First-principles data

Formula & Symmetry & Case & Functional & Remark & Result \\
\hline
Sb2WO6 & Aea2 & +1% biaxial strain in the (010) plane & r2SCAN meta-GGA & - & reciprocal of the direction-averaged inverse hole effective mass 1.862 m_e \\
monoclinic W$_{4}$S$_{5}$Te$_{3}$ & Pm & - & DFT-LDA & doubtful: the gap is so narrow that the bands may be inverted & reciprocal of the direction-averaged inverse hole effective mass 1.356 m_e \\
LiAuO & Fddd & at 5 GPa & DFT (PBE) & - & reciprocal of the direction-averaged inverse hole effective mass 0.183 m_e \\
orthorhombic TiMnO$_{4}$ & Cmmm & +2.4% biaxial strain in the (100) plane & DFT-LDA & doubtful: the gap is so narrow that the bands may be inverted & reciprocal of the direction-averaged inverse hole effective mass 1.309 m_e \\
triclinic Pb$_{2}$BaAs$_{2}$O$_{8}$ & P1 & -1% biaxial strain in the (010) plane & DFT (PBEsol) & - & reciprocal of the direction-averaged inverse hole effective mass 1.629 m_e; strain energy 1.183 meV atom⁻¹; mean in-plane normal stress in the tension-positive convention -1.094 GPa \\
CdZnTiSe4 & I-4 & +3% biaxial strain in the (001) plane, other dimensions held & DFT (PBEsol) & - & reciprocal of the direction-averaged inverse hole effective mass 1.035 m_e; strain energy 9.222 meV atom⁻¹; mean in-plane normal stress in the tension-positive convention 2.000 GPa \\
rhombohedral NbTaLi$_{2}$O$_{6}$ & R$\bar{3}$ & - & DFT (PBE) & - & reciprocal of the direction-averaged inverse hole effective mass 1.758 m_e \\
MgZn2O3 & Cm & - & DFT (PBE) & doubtful: the differences between the cells may be largely numerical noise or rounding & reciprocal of the direction-averaged inverse hole effective mass 0.774 m_e \\